Formula  Symmetry  System  Theory  Remark  Surface energy σ [J/m^2]  lab value
Ni4Sb3Te2  R-3m  (0001) surface, no spin  DFT-r2SCAN  -  0.07  -
Cr$_{2}$Ru$_{3}$Al  P$\bar{3}$m1  (01$\bar{1}$1) surface  DFT-r2SCAN  -  2.65  -
Mn$_{3}$Pd  R$\bar{3}$m  (20$\bar{2}$5) surface  DFT-r2SCAN  -  1.53  -
YAlB$_{4}$  P4/mmm  (101) surface  DFT-r2SCAN  -  1.53  -
Na$_{3}$PbTi$_{2}$(CN$_{2}$)$_{6}$  P$\bar{3}$1m  (10$\bar{1}$0) surface  DFT-r2SCAN  -  0.37  -
Cu$_{2}$AuSn  Pmmn  (101) surface  DFT-r2SCAN  -  0.83  -
Ni2In-type SrF$_{2}$  -  (11$\bar{2}$4) surface  DFT-r2SCAN  -  0.40  SrF2 (fluorite, Fm-3m): surface energy 0.42 J/m² (controlled cleavage)
La5GdTh8Pu  P3m1  (0001) surface  DFT-r2SCAN  -  0.73  -
LiLa$_{2}$YHfTiO$_{9}$  P$\bar{1}$  (11$\bar{4}$) surface  DFT-r2SCAN  -  1.17  -
tetragonal Mn2B  I4/mcm  (321) surface  DFT-r2SCAN  -  2.70  -
Sr$_{2}$Os$_{2}$O$_{7}$  Fd$\bar{3}$m  (100) surface  DFT-r2SCAN  -  1.26  -
ZrTi$_{3}$CrMn$_{3}$Fe$_{4}$  R3m  (01$\bar{1}$2) surface  DFT-r2SCAN  -  2.35  -
Ti$_{2}$VGa  Cmcm  (001) surface  DFT-r2SCAN  -  2.03  -
Fe5Co2  R-3m  (10-17) surface  DFT-r2SCAN  -  2.68  -
Sr$_{7}$Sc$_{6}$TiO$_{18}$  R$\bar{3}$  (3$\bar{2}$$\bar{1}$2) surface  DFT-r2SCAN  -  1.19  -
Th3BiSb3  R3c  (21-31) surface  r2SCAN+rVV10  -  1.16  -
LiBe$_{4}$In$_{4}$Al$_{5}$Si$_{6}$N$_{20}$  Pc  (110) surface  DFT-r2SCAN  may be polar  2.16  -
CsRb$_{2}$TlAt$_{4}$  R$\bar{3}$m  (01$\bar{1}$2) surface  r2SCAN+rVV10  -  0.23  -
Al$_{3}$VO$_{7}$  R3  (0001) surface  DFT-r2SCAN  may be polar  1.66  -
MnCr$_{2}$VTe$_{6}$  I4$_{1}$/amd  (101) surface  DFT-r2SCAN  -  0.44  -
ScZrF$_{7}$  Cmcm  (130) surface  r2SCAN+rVV10  -  0.45  -
Ba$_{2}$PbWO$_{6}$  Fm$\bar{3}$m  (111) surface  DFT-r2SCAN  perhaps lowered by a distortion  0.78  -
Sc$_{3}$Fe$_{2}$RuGa$_{9}$  P4/mmm  (110) surface  DFT-r2SCAN  -  1.35  -
Pb$_{2}$HgF$_{6}$  Cmce  (130) surface  DFT-r2SCAN  -  0.32  -